Ca3Pd8Zn (R3m, #160) was studied in r2SCAN, where its average volume per atom equals 18 Å^3/atom.
Li4GeRuO6 (C2, #5) was studied in r2SCAN, where its average QTAIM charge of Li equals 0.90 e, its average QTAIM charge of Ge equals 2.47 e, its average QTAIM charge of Ru equals 1.80 e and its average QTAIM charge of O equals -1.31 e.